Computed values

Crystal	Method	Remark	Reaction enthalpy at 298 K [kJ/mol]
exchange reaction CuI(g) + SiCl4(g) → CuCl(g) + SiCl3I(g)	PW6B95-D3(BJ)//ωB97X-D3(BJ)	not checked against measurements	63.2
protolytic cleavage of a ligand from InCl3 by (CH3)2NNH2 yielding In(CH3N(CH3)NH)Cl2 and HCl in the gas phase	CCSD(T)//ωB97X-D3(BJ)	-	72.6